According to RPA@r²SCAN, AgGaS2 in R3m has an E − E(P3m1) of 29.52 meV atom⁻¹.